Calculated properties

compound & symmetry & method & result \\
\hline
titanium dioxide (TiO₂) & No. 62 & r²SCAN+SOC & energy separation of the spin-split valence bands 0.00 meV; k-linear spin-splitting coefficient of the valence band 0.00 eV Å; conduction-band spin splitting 0.00 meV; SOC-induced spin-splitting parameter α (conduction band) 0.00 eV Å \\
CaBi2TiO6 & R3 & r²SCAN+SOC & energy separation of the spin-split valence bands 28 meV; conduction-band spin splitting 400 meV \\
Rb₃K₂InBr₆ & No. 12 & r²SCAN+SOC & energy separation of the spin-split valence bands 0.00 meV; k-linear spin-splitting coefficient of the valence band 0.00 eV Å; conduction-band spin splitting 0.00 meV; SOC-induced spin-splitting parameter α (conduction band) 0.00 eV Å \\
Ce₃GeO₈ & No. 121 & r²SCAN+SOC & energy separation of the spin-split valence bands 21 meV; conduction-band spin splitting 47 meV \\
K₂SnCl₂F₄ & No. 139 & r²SCAN+SOC & energy separation of the spin-split valence bands 0.00 meV; k-linear spin-splitting coefficient of the valence band 0.00 eV Å; conduction-band spin splitting 0.00 meV; SOC-induced spin-splitting parameter α (conduction band) 0.00 eV Å \\
Na₂PtC₂ & No. 164 & r²SCAN+SOC & energy separation of the spin-split valence bands 0.00 meV; k-linear spin-splitting coefficient of the valence band 0.00 eV Å; conduction-band spin splitting 0.00 meV; SOC-induced spin-splitting parameter α (conduction band) 0.00 eV Å \\
Na₃PtF₇ & No. 8 & r²SCAN+SOC & energy separation of the spin-split valence bands 4 meV; conduction-band spin splitting 0.00 meV \\
K2Na(CO3)(HCO3)·2H2O & Pnma & r²SCAN+SOC & energy separation of the spin-split valence bands 0.00 meV; k-linear spin-splitting coefficient of the valence band 0.00 eV Å; conduction-band spin splitting 0.00 meV; SOC-induced spin-splitting parameter α (conduction band) 0.00 eV Å \\